Computed values

At the r²SCAN+rVV10 with HSE06 band edges level, Fm-3m Au(100) on C2/m CuNbO3(110) (remark: this method failed a lab check: a barrier's change between two metals on one substrate) shows a Schottky barrier Φn of 0.626 eV and a Schottky barrier Φp of 1.62 eV.

According to r²SCAN, InTi3 (space group I4/mmm) has a cell volume per atom of 18 Å³ per atom.

At the r²SCAN+rVV10 level, the ε-TaN-structured TaN (10−11)–Ni (111) interface shows a work of separation (WoS) of 3.62 J m-2, an adhesion work (no more than twice the surface energy of the metal) of 3.62 J m-2, a Young's contact angle of 62.4 deg and an interfacial distance of 1.49 Å.

At the r²SCAN+rVV10 level, a film of trigonal Ta2C (01-11) on monoclinic HgCdO2 (010) shows a shortest interfacial contact distance of 1.96 Å and an interface dipole potential of 0.627 eV.

According to r²SCAN, η-Co2OTi4 has a theoretical density of 6.11 g cm⁻³, an energy relative to competing phases of 22 meV/atom, an atomization energy per atom of 5.50 eV atom⁻¹ and a total density of states (TDOS) at EF of 0.73 per eV per atom.

At the r²SCAN+rVV10 level, a film of cubic KMgF3 (100) on tetragonal AlGaAs2 (001) [zincblende (100)] shows a work of interfacial separation of 0.656 J m-2, a shortest interfacial contact distance of 2.02 Å and an interface dipole potential of -0.931 eV.

At the r²SCAN+rVV10 level, a film of cubic RbI (100) on orthorhombic BiGaO3 (001) shows a work of interfacial separation of 0.474 J m-2, a shortest interfacial contact distance of 2.68 Å and an interface dipole potential of -1.00 eV.

At the r²SCAN+rVV10 with HSE06 band edges level, cubic CdS (110) on cubic Cu2O (110) shows an Ev(film) - Ev(substrate) of -0.819 eV and an Ec(film) - Ec(substrate) of -0.661 eV.

At the r²SCAN level, InO6TeTl (space group P321) shows a theoretical density of 7.75 g cm⁻³, an energy relative to competing phases of -8 meV/atom and an atomization energy per atom of 3.92 eV atom⁻¹.

At the r²SCAN+rVV10 level, a film of trigonal PdTe2 (0001) on tetragonal SnO2 (110) (remark: this method failed a lab check: work of separation) shows a work of interfacial separation of 0.647 J m-2.

According to r²SCAN, KNaTiMn2As2O2 (space group I4mm) has an E_form of -1.5 eV atom⁻¹.

At the r²SCAN+rVV10 with HSE06 band edges level, TeO2/TiNBr bilayer shows an Ec(top layer) - Ec(bottom layer) of 2.40 eV.